GaAl5N6 (space group P31m) was studied in PET-MAD-S 1.6 (machine-learned potential), where its heat of formation equals -1.49 eV/atom.
When CaCd3 (phase not stated) is measured, the formation enthalpy is -126 kJ/mol. CaCd3 (space group Pm-3m) was studied in DFT-PBE (remark: doubtful: it includes the strain energy of another functional's geometry), where its heat of formation equals -0.22 eV/atom.
Within PBEsol+D3, Sn3SiO8 (space group C2/m) is found to have a heat of formation of -1.92 eV/atom.
Within PBE+D3(BJ), MoSTe (space group Cm) is found to have a heat of formation of -0.61 eV/atom.
Within DFT (LDA), pyrite-type PdSe2 (remark: doubtful: it includes the strain energy of another functional's geometry) is found to have a heat of formation of -0.31 eV/atom.
As measured, NiSi2 (Fm-3m) has a formation enthalpy of -20.85 kcal/mol (298 K). Within SevenNet-l3i5 (machine-learned potential), NiSi2 (space group I4/mcm) is found to have a heat of formation of -0.25 eV/atom.
Within DFT-r2SCAN, ordered Sc0.75Al0.25N (space group Pmmm) is found to have a heat of formation of -1.93 eV/atom.
Within DFT-PBE, BiSb3Se2Te4 (space group Cm) is found to have a heat of formation of -0.20 eV/atom.